Simulation summary

ordered Hf0.5Zr0.5O2 (Pc), Ti_Hf-Mg_Hf pair, chemically ordered alloy, most stable configuration at every charge state | DD-r2SCAN (remark: not checked against measurements) | relaxation volume of the defect with charge 0: -2.5 Å3 | formation energy sensitivity to equibiaxial tensile strain in the (001) plane for the defect with charge 0, ∂E_form/∂ε: 43 meV/% | formation energy change per unit tensile strain under [100] uniaxial stress, defect charge 0: 19 meV/%
a Si vacancy near the interface of HfO2/SiO2 on Si0.75Ge0.25(001) strained to Si, 4.5 Å into the Si0.75Ge0.25 from interface 4, the lower (001) face of Si0.75Ge0.25 against SiO2, at a site bonded to 1 Ge + 3 Si | HSE06 hybrid DFT (remark: one site in one model) | integrated spin density in charge state 0: 0.00 μ_B | shortest Si-Ge distance across the vacancy in charge state 0: 3.06 Å